Calculated properties

| formula | method | remark | log10(k∞/s⁻¹) at 200 °C | log10(k∞/s⁻¹) at 300 °C | log10(k∞/s⁻¹) at 400 °C |
|---|---|---|---|---|---|
| gas-phase reaction Sb(NMe2)3 → SbH(NMe2)2 + MeN=CH2 | transition-state theory on r2SCAN-D4//PBE0-D3(BJ) | not checked against measurements | -9.4 | -5.4 | -2.5 |